DFT results

Ba on Rb's site in RbTiO(PO4) [Pna21] (site 4a at 0.12 0.78 0.25) was studied in HSE06 (remark: further charges may be stable), where its transition level above valence band (+1/0) equals 3.93 eV and its transition level below conduction band (+1/0) equals 0.86 eV.
The Br_i defect in Li2MgBr4 [Cmmm] was studied in DD-RSH-CAM (remark: further charges may be stable), where its transition level above valence band (+1/0) equals 3.06 eV, its transition level below conduction band (+1/0) equals 4.41 eV, its transition level above valence band (0/-1) equals 3.78 eV and its transition level below conduction band (0/-1) equals 3.69 eV.
Within r²SCAN with HSE06 band edges, the H_i defect in PbZrO3 [Pbam] (remark: further charges may be stable) is found to have a transition level above valence band (+1/-1) of 2.94 eV and a transition level below conduction band (+1/-1) of 0.92 eV.
The Mg_Na defect in NaPr(SeO4)2 [P-1] was studied in HSE06 (remark: 4f levels left out), where its transition level above valence band (+1/-1) equals 3.54 eV and its transition level below conduction band (+1/-1) equals 2.24 eV.
The Li_Mg defect in LiMg4Os2H13 [P63/mmc] (Wyckoff position 4f (1/3, 2/3, 0.55)) was studied in DD-RSH-CAM, where its transition level above valence band (+1/-1) equals 2.11 eV and its transition level below conduction band (+1/-1) equals 3.69 eV.
Within r²SCAN with HSE06 band edges, the V_Ga defect in Ga4SnS7 [Pc] (on the 2a site, fractional coordinates 0.5, 0.07, 0.0) (remark: further charges may be stable) is found to have a transition level above valence band (+3/+1) of 0.30 eV, a transition level below conduction band (+3/+1) of 2.94 eV, a transition level above valence band (+1/-1) of 0.73 eV, a transition level below conduction band (+1/-1) of 2.51 eV, a transition level above valence band (-2/-3) of 1.91 eV and a transition level below conduction band (-2/-3) of 1.33 eV.
Within r²SCAN with HSE06 band edges, the F_O defect in ordered Mg0.125Cd0.875O [P3m1] (1b site (1/3, 2/3, 0.89)) (remark: Its formation energy is below zero at every Fermi level, so either the crystal takes up this defect in bulk, or a competing phase that would limit it isn't listed) is found to have a transition level above valence band (+1/0) of 1.44 eV and a transition level below conduction band (+1/0) of 0.02 eV.
The V_La defect in La2ZnTiO6 [P21/c] was studied in HSE06, where its transition level above valence band (+3/+2) equals 0.13 eV, its transition level below conduction band (+3/+2) equals 4.56 eV, its transition level above valence band (+2/+1) equals 0.68 eV, its transition level below conduction band (+2/+1) equals 4.00 eV, its transition level above valence band (+1/-3) equals 0.98 eV and its transition level below conduction band (+1/-3) equals 3.70 eV.